Computed values

[vdW-DF3-opt2] Hf6In2N (P-3m1), (0001) surface, 10.2 Å film: electron work function = 4.49 eV
[PBE0] tetragonal Zr₂TiGeO₈ (I-4, tetragonal), Al atom occupying a Ge lattice site, 1-in-4 replacement: theoretical width of the largest electronic gap close to EF = 4.517 eV, theoretical energy gap between occupied and unoccupied states = 0.000 eV, total spin magnetic moment of the cell = 1 μB, highest spin moment of any atom = 0.115 μB
[GGA-PBEsol] KAgZrF6 (P312): length of lattice vector a = 5.995 Å, unit cell dimension c = 5.380 Å
[LDA] orthorhombic MoMn₂B₄ (Immm, orthorhombic), (100) slab, 4.5 Å slab: net spin moment = 0.59 μB per atom
[r²SCAN+rVV10] orthorhombic ScZnCrO₄ (Imma, orthorhombic): highest spin moment of any atom = 2.534 μB
[HSE06] rhombohedral SrRhF₆ (R-3m, rhombohedral), (11-20) slab, 10.8 Å slab: ionization energy = 9.23 eV
[r²SCAN] tetragonal Mg₉AgIn₂ (P4/mmm, tetragonal): length of lattice vector a = 4.391 Å, unit cell dimension c = 13.34 Å
[AM05] monoclinic Ag₄Zn (C2/m, monoclinic) (remark: without LO-TO splitting): highest optical phonon frequency at Γ = 181 cm⁻¹
[r²SCAN] Ca₄Pt₂Pd, thin film exposing the (0001) face, roughly 8 angstroms thick, using the ordered phase's crystallographic axes, outermost calcium atoms replaced by strontium: theoretical energy gap = 0.00 eV
[WC] tetragonal CuAu₃Li₁₆ (I4/m, tetragonal): density of states N(E) averaged over approximately EF ± 0.4 eV = 0.357 states/eV per atom
[r²SCAN] tetragonal CaIrPtSi₂ (P4/nmm, tetragonal), (100) slab, 6.1 Å slab: mean NN distance = 2.518 Å, extent of the slab's atomic coordinates along the surface normal = 4.228 Å, shortest interatomic distance = 2.338 Å
[optB86b-vdW] LaCu4In (F-43m), neutral Cu vacancy, 24-atom cell, from the pure elements (remark: doubtful: it includes the strain energy of another functional's geometry): defect formation energy = 0.96 eV
[HSE06] monoclinic Tl₂Cu₂HfS₄ (C2/m, monoclinic), (010) slab, 7.4 Å slab: theoretical min. direct gap = 2.411 eV
[WC] SrWO4 (C2/c), K substituting for Sr, 1 in 4 (remark: doubtful: it includes the strain energy of another functional's geometry): substitutional energy = 5.51 eV
[GGA-PBEsol] tetragonal FePt₄Ni₄ (I4/mmm, tetragonal), neutral Fe on the Ni site, vs. pure elements, 27 atoms/cell: defect formation energy = -0.17 eV
[HISS] rhombohedral BaIrNiCu (R3m, rhombohedral), (11-20) slab, 8.4 Å slab (remark: doubtful: it includes the strain energy of another functional's geometry): γ_surf = 1.31 J/m^2
[r²SCAN] orthorhombic VFe₃ (Fmmm, orthorhombic) (remark: doubtful): net spin moment = 1.44 μB per atom
[r²SCAN] tetragonal Sc₃ZrSn₂ (P-4m2, tetragonal), neutral Sc on the Zr site, vs. pure elements, 24 atoms/cell: defect formation energy = -0.25 eV
[r²SCAN] tetragonal AgInGa₂ (P4/mmm, tetragonal): length of lattice vector a = 3.096 Å, unit cell dimension c = 8.175 Å
[r²SCAN] tetragonal ZnNi₂Se₄ (I4₁/amd, tetragonal), neutral vacant Zn site, supercell size: 28 atoms: density of states N(E) averaged over approximately EF ± 0.4 eV = 0.602 states/eV per atom
[vdW-DF] orthorhombic KIO₂F₂ (potassium difluorodioxoiodate) (Pca2₁, orthorhombic), (100) slab, 4.1 Å slab: electron affinity χ = 2.53 eV
[HSE06] monoclinic W₂GeSi₃ (P2₁/m, monoclinic): density of states N(E) averaged over approximately EF ± 0.4 eV = 0.077 states/eV per atom
[optB88-vdW] tetragonal ZrNbGa (P4/nmm, tetragonal), (100) slab, 9.6 Å slab (remark: doubtful: it includes the strain energy of another functional's geometry): γ_surf = 2.18 J/m^2
[WC] Rb (I4/mmm), (001) surface, 5.3 Å film (remark: doubtful): electron work function = 0.39 eV [measured: Rb (Im-3m): work function 2.261 eV (polycrystal, photoelectric effect)]
[GGA-PBEsol] orthorhombic InAl₂NP₂ (Imm2, orthorhombic), neutral vacant P site, supercell size: 30 atoms (remark: doubtful: the moment doesn't fit the electron count, so bands are partly filled on this k-mesh): total spin magnetic moment of the cell = 0.556 μB, highest spin moment of any atom = 0.051 μB
[MACE-MPA-0 (machine-learned potential)] tetragonal Mg₂CdZnO₄ (I-42m, tetragonal): B0 = 102 GPa
[r²SCAN+rVV10] orthorhombic PbO (lead monoxide) (Pnma, orthorhombic), atomically thin sheet, 1L: effective mass of electrons = 0.33 mₑ
[GGA-PBEsol] tetragonal Ga₂SnBi₂ (I4/mmm, tetragonal), Sb atom occupying a Bi lattice site, 1-in-10 replacement: length of lattice vector a = 3.828 Å, unit cell dimension c = 17.32 Å, average of the 13 shortest interatomic distances from the doping site = 3.415 Å, lattice volume change on a per-atom basis = -0.603 %
[GGA-PBEsol] V2MoAu (P4/mmm): density of states N(E) averaged over approximately EF ± 0.4 eV = 1.070 states/eV per atom
[HSE06] SrAgTeF (P4/nmm), (100) surface, 8.6 Å film: ionization energy = 3.69 eV
[r²SCAN] tetragonal Ag₄TeO₅ (I4/m, tetragonal), (001) slab, 7.8 Å slab: mean NN distance = 2.044 Å, extent of the slab's atomic coordinates along the surface normal = 6.508 Å, shortest interatomic distance = 1.851 Å
[r²SCAN] hexagonal Mg₂Ga (P6₃/mmc, hexagonal), Ca atom occupying a Mg lattice site, 1-in-36 replacement: substitutional energy = -1.08 eV